sigma-9 (221)[1$\bar{1}$0] symmetric tilt grain boundary in bcc Mo containing Cl, one solute atom per 0.89 nm² by DFT (r2SCAN) (remark: this method missed its lab check) -> min E$_{seg}$ vs. substitutional solute in bulk Mo (E$_{seg}$ < 0: segregation favored) -2.37 eV